[DFT-r2SCAN] In2NpO6 (space group P42/mnm): energy above the ground-state hull = 4 meV per atom, energy of cohesion = 5.26 eV per atom, D_calc = 7.76 g/cm³, SOC-corrected formation energy = -2.376 eV per atom